{"formula": "CsCl-type CsBr", "sg": "Pm-3m", "expt.": "C11 = 30 GPa (300 K), C12 = 7.8 GPa (single crystal, 298 K, adiabatic), C44 = 7.5 GPa (CsCl type, single crystal, 298 K)", "xc": "r2SCAN+rVV10", "stiffness matrix element C11 [GPa]": 33.5, "stiffness matrix element C12 [GPa]": 10.4, "stiffness matrix element C44 [GPa]": 10.9}